First-principles data

According to PBEsol, MnIr2Sn4 (R-3m) (in the MnIr2Al4 lattice) has a density of states within about 0.2 eV of the Fermi energy of 0.258 states/eV per atom, a Voigt–Reuss–Hill shear modulus of 90.09 GPa, a Young's modulus (Voigt–Reuss–Hill average) of 251.6 GPa, a C11 of 526.4 GPa, a C12 of 342.9 GPa and a C13 of 338.5 GPa.
At the AM05 level, HfCoNiSi2 (Cccm) (-1.2% biaxial strain in the (001) plane) shows a density of states within about 0.2 eV of the Fermi energy of 0.605 states/eV per atom.
According to PBEsol, V3Mo3Sb2 (R32) has a density of states within about 0.2 eV of the Fermi energy of 0.634 states/eV per atom.
At the r²SCAN level, CuCo7 (P-6m2) shows a density of states within about 0.2 eV of the Fermi energy of 0.711 states/eV per atom, a spin polarisation of the electronic states near the Fermi level of -64.31 % and a maximum local spin moment of 1.885 μ_B.
At the HSE06 level, TaIr (Cmcm) shows a density of states within about 0.2 eV of the Fermi energy of 0.319 states/eV per atom, an average band velocity magnitude at EF of 3.350 10⁵ m/s, a Voigt–Reuss–Hill shear modulus of 124.5 GPa, a Young's modulus (Voigt–Reuss–Hill average) of 326.0 GPa, a Poisson's ratio (Voigt–Reuss–Hill average) of 0.309 and a longitudinal wave velocity of the polycrystalline aggregate of 4.882 km s⁻¹.
According to MGGAC, ScTaAu8 (P4/m) has a density of states within about 0.2 eV of the Fermi energy of 0.305 states/eV per atom.
At the PBEsol level, SrCoCdGa2 (P4/mmm) shows a density of states within about 0.2 eV of the Fermi energy of 0.700 states/eV per atom.
At the PBEsol level, Zr3GeP (Cmcm) shows a density of states within about 0.2 eV of the Fermi energy of 0.659 states/eV per atom, a Voigt–Reuss–Hill shear modulus of 44.72 GPa, a Young's modulus (Voigt–Reuss–Hill average) of 119.5 GPa, a Poisson's ratio (Voigt–Reuss–Hill average) of 0.336, a longitudinal wave velocity of the polycrystalline aggregate of 5.292 km s⁻¹ and a transverse elastic wave velocity in the polycrystal of 2.632 km s⁻¹.
According to r²SCAN, Pt5Ni2 (I4/mmm) (uniaxial [110] strain of +0.5%) has a density of states within about 0.2 eV of the Fermi energy of 1.217 states/eV per atom, a spin polarisation of the electronic states near the Fermi level of -25.91 % and a maximum local spin moment of 0.827 μ_B.
According to rSCAN, RhLi7 (Fm-3m) (sheared by +3.38% between the [001] and [110] axes) has a density of states within about 0.2 eV of the Fermi energy of 0.368 states/eV per atom, an energy difference ΔE with respect to the unstrained lattice of 1.152 meV atom⁻¹ and a shear stress component of 0.659 GPa.
According to PBEsol, Sn2HgSeTe2 (I4/mmm) (in the Pb2HgSeTe2 lattice) has a density of states within about 0.2 eV of the Fermi energy of 0.248 states/eV per atom.
According to WC, orthorhombic NiSi (Pnma) has a density of states within about 0.2 eV of the Fermi energy of 0.278 states/eV per atom.
According to PBEsol, WAs (P4/nmm) has a density of states within about 0.2 eV of the Fermi energy of 0.446 states/eV per atom, an average band velocity magnitude at EF of 6.431 10⁵ m/s, a Poisson's ratio (Voigt–Reuss–Hill average) of 0.277, a longitudinal wave velocity of the polycrystalline aggregate of 4.992 km s⁻¹, a transverse elastic wave velocity in the polycrystal of 2.774 km s⁻¹ and a θD^el of 369.3 K.
At the PBEsol level, CrSn2 (P6222) (+0.75% biaxial strain in the (0001) plane) shows a density of states within about 0.2 eV of the Fermi energy of 0.708 states/eV per atom, a spin polarisation of the electronic states near the Fermi level of 11.17 %, a maximum local spin moment of 2.534 μ_B, an energy difference ΔE with respect to the unstrained lattice of 0.755 meV atom⁻¹ and an average in-plane stress (tensile positive) of 1.097 GPa.
According to PBEsol, TiVPd4 (C2/m) has a density of states within about 0.2 eV of the Fermi energy of 0.904 states/eV per atom, a Voigt–Reuss–Hill shear modulus of 72.55 GPa, a Young's modulus (Voigt–Reuss–Hill average) of 194.8 GPa, a Poisson's ratio (Voigt–Reuss–Hill average) of 0.342, a longitudinal wave velocity of the polycrystalline aggregate of 5.455 km s⁻¹ and a transverse elastic wave velocity in the polycrystal of 2.671 km s⁻¹.
According to PBEsol, La2Ni4CoSi3 (P-4m2) (+3.6% shear strain between [100] and [001]) has a density of states within about 0.2 eV of the Fermi energy of 0.906 states/eV per atom, a spin polarisation of the electronic states near the Fermi level of -22.93 %, a maximum local spin moment of 1.565 μ_B, an energy difference ΔE with respect to the unstrained lattice of 4.319 meV atom⁻¹ and a shear stress component of 2.452 GPa.
At the PBEsol level, Fe2Pd7 (P-31m) (in the Fe2Ni7 lattice) shows a density of states within about 0.2 eV of the Fermi energy of 0.961 states/eV per atom, a spin polarisation of the electronic states near the Fermi level of -10.67 % and a maximum local spin moment of 2.532 μ_B.
At the HSE06 level, La4RuAg3 (Pmm2) shows a density of states within about 0.2 eV of the Fermi energy of 0.622 states/eV per atom.
According to PBEsol, V3PdCu (I4mm) (ε_biax = +3% in the (001) plane, all other strains zero) has a density of states within about 0.2 eV of the Fermi energy of 0.921 states/eV per atom, an energy difference ΔE with respect to the unstrained lattice of 28.41 meV atom⁻¹ and an average in-plane stress (tensile positive) of 11.21 GPa.
According to LDA, Ga2Sb2Se3Te3 (P2/m) has a density of states within about 0.2 eV of the Fermi energy of 0.368 states/eV per atom.
According to LDA, Mn2PbAl (P4/mmm) has a density of states within about 0.2 eV of the Fermi energy of 0.728 states/eV per atom, an average band velocity magnitude at EF of 3.472 10⁵ m/s and a spin polarisation of the electronic states near the Fermi level of -34.89 %.
At the HSEsol level, TiIr (P4/mmm) (+1.6% uniaxial strain along [110]) shows a density of states within about 0.2 eV of the Fermi energy of 0.598 states/eV per atom, an average band velocity magnitude at EF of 5.714 10⁵ m/s, an energy difference ΔE with respect to the unstrained lattice of 2.303 meV atom⁻¹ and a σ (uniaxial, tension positive) of 3.162 GPa.
At the r²SCAN level, Cu7Cd (Fm-3m) (uniaxial [001] strain of +0.75%) shows a density of states within about 0.2 eV of the Fermi energy of 0.300 states/eV per atom, an energy difference ΔE with respect to the unstrained lattice of 0.126 meV atom⁻¹ and a σ (uniaxial, tension positive) of 0.573 GPa.
At the LAK level, Nb3CoNi2Si3 (P3m1) (-1% isotropic strain within the (0001) plane) (remark: doubtful: the average over energy may be far from the value at the Fermi level itself, and can even change the other way) shows a density of states within about 0.2 eV of the Fermi energy of 0.478 states/eV per atom.
According to HSE03, KPbTa2O6 (Fm-3m) (+2% uniaxial strain along [110]) has a density of states within about 0.2 eV of the Fermi energy of 0.202 states/eV per atom.
At the LDA level, ordered SnS1.5Te0.5 (P3m1) shows a density of states within about 0.2 eV of the Fermi energy of 0.296 states/eV per atom.
At the PBEsol level, Ti3Te (Pm-3n) (+1% uniaxial strain along [001]) shows a density of states within about 0.2 eV of the Fermi energy of 1.488 states/eV per atom, an energy difference ΔE with respect to the unstrained lattice of 1.047 meV atom⁻¹ and a σ (uniaxial, tension positive) of 1.768 GPa.
At the MVS level, TaGe (P213) shows a density of states within about 0.2 eV of the Fermi energy of 0.258 states/eV per atom.
At the TASK level, IrCo4Ag3 (P3m1) shows a density of states within about 0.2 eV of the Fermi energy of 0.655 states/eV per atom, a spin polarisation of the electronic states near the Fermi level of -55.27 % and a maximum local spin moment of 2.022 μ_B.
According to LDA, Ba2CoNaN (P4/mmm) has a density of states within about 0.2 eV of the Fermi energy of 0.479 states/eV per atom.
According to r2SCAN-L, Ti2MoGe2Si4 (C222) (-1.5% isotropic strain within the (100) plane) has a density of states within about 0.2 eV of the Fermi energy of 0.286 states/eV per atom.
At the HSEsol level, Nb5Cu2 (I4/mmm) shows a density of states within about 0.2 eV of the Fermi energy of 0.703 states/eV per atom.